DFT results

[r2SCAN] amorphous In-Zn mixed oxide with a molar In-to-Zn ratio of 5:1, In atom (bonded to 5 O; to 6 O without the defect; 2.47 Å from the defect) at an O vacancy holding one H (charge +1; as H on metal; the missing O was bonded to 2 In and 1 Zn; nearest metals Zn at 1.9 Å, In at 2.2 Å, In at 2.5 Å, Zn at 3.2 Å and In at 3.2 Å) (remark: such values missed their lab check, which had only other elements; a learned potential made the glass): quadrupole coupling C_Q of ¹¹⁵In = -276 MHz, field-gradient asymmetry η = 0.76
[HSE06 on r2SCAN geometries] amorphous-phase Ga₂O₃, Ga atom (bonded to 4 O; 2.60 Å from the defect) at interstitial H (charge -1; as H on metal; nearest metals Ga at 1.5 Å, Ga at 2.6 Å, Ga at 3.4 Å, Ga at 3.4 Å and Ga at 3.5 Å) (remark: such values missed their lab check; a learned potential made the glass; usually not the lowest form at this charge): quadrupole coupling C_Q of ⁷¹Ga = -20.4 MHz
[r2SCAN with a full core hole] a-InGaZnO (In:Ga:Zn = 1:4:1), O atom (neighbours Ga at 1.85 Å (which has 4 O), Ga at 2.01 Å (5 O), In at 2.04 Å (6 O)), defect-free, quenched sample 7, 1 eV broadening, energy scale calibrated to ZnO's measured peak (remark: such values missed their lab check; a learned potential made the glass): onset of the O K-edge absorption (where the cross-section reaches 0.25 Mb) = 532.28 eV, centroid of the O K-edge absorption (over 528 to 548 eV) = 538.73 eV, peak energy of the O K-edge absorption (1st of 2 peaks) = 534.0 eV, peak energy of the O K-edge absorption (2nd of 2 peaks) = 538.0 eV
[DD-r2SCAN] monoclinic ZrO₂ (space group P2₁/c, #14), Cu substituting for Zr, net spin 0 μB at charge -1 and 1 μB at charge -2 (remark: the spin is unsure; such values missed their lab check): vertical emission energy if radiative (electron capture at charge -1) = 3.15 eV, vertical photoionization energy (electron release from charge -2) = 5.47 eV
[HISS] interstitial oxygen close to the interface of m-ZrO₂(001) with amorphous SiO₂, 2.4 Å into the monoclinic ZrO2 from interface 1, bonded to 1 O at charge +2, bonded to 1 Si + 1 Zr at charge -2 (remark: one site in one model; includes a wider rearrangement of the stack; the defect moves or rebonds away from this site; not converged with the cell's size; its depth differs with its charge; the same calculation in HSE06 missed its lab check): transition level above valence band of monoclinic ZrO2 (+2/0) = 2.71 eV
[DD-r2SCAN] α-quartz SiO2 (space group P3221), N on O's site next to interstitial Li, net spin 1 μB at charge +1 and 0 μB at charge 0: mass-weighted displacement ΔQ between the charge states (+1/0) = 1.94 amu^½ Å, largest displacement of an atom between the charge states (+1/0) = 0.22 Å
[r2SCAN+rVV10] polar orthorhombic (Pca21) Hf0.5Zr0.5O2 with Pr on 12.5% of the cation sites and compensating vacancies on 3.12% of the O sites, stress-free, one quasi-random Hf14Zr14Pr4O62 cell: density = 7.947 g/cm³, effective polar phonon frequency = 283 cm-1
[RPBE//rev-vdW-DF2] reaction MoCp(CO)2(NO)* → MoCp(CO)2* + NO* on Mo(110) precovered with 9.1 CO per nm², 1.75 nm² cell (remark: the barrier may be too high, as the path starts above the reactants' lowest state; the saddle has no imaginary mode on a rigid slab; a lower path, on which other bonds change too, may exist): energy of the transition state less that on the clean surface, both relative to the gas = 3.44 eV